According to MACE-MPA-0 (machine-learned potential), ordered Mg0.5Zn0.5S0.75Te0.25 in No. 156 has a lowest ω_opt(Γ) (< 0 if imaginary) of 30.09 1/cm.